Simulation summary

* amorphous InGaZnO4 quenched at 3 K/ps, O atom (bonded to 2 In and 1 Ga; 3.33 Å from the defect) at interstitial H (charge +1; as a hydroxyl; nearest metals Zn at 2.4 Å, Zn at 2.5 Å, In at 2.6 Å, In at 2.8 Å and Ga at 3.3 Å): r2SCAN meta-GGA (remark: not checked against measurements; a learned potential made the glass; without the cell's charged background, about 0.2 eV higher per unit of positive charge; with the core hole its sign may differ) ΔEB(O 1s, initial state) with respect to the pristine-film O average 0.30 eV, ΔEB(O 1s, initial state) with respect to the same site in the defect-free cell 0.25 eV